[PBE+U] Na2FeF5 in C2/c, #15: largest spin moment on one atom = 4.420 μB
[LDA] ZnCNi3 in Pm-3m, #221, +1% biaxial strain in the (001) plane: density of states within about 0.2 eV of the Fermi level = 0.805 states/eV per atom, energy relative to the unstrained cell = 2.957 meV/atom, mean in-plane stress, positive in tension = 4.583 GPa
[PET-MAD-S 1.6 (machine-learned potential)] W2Co2CuAl3 in Pmmm, at 4 GPa: volume = 12.9 Å³ per atom
[PBE] anatase-type SnO2, -4.5% biaxial strain in the (100) plane: mean electron mass = 0.26 electron masses [measured: unstrained SnO2 (rutile, P42/mnm): electron mass = 0.24 m_e]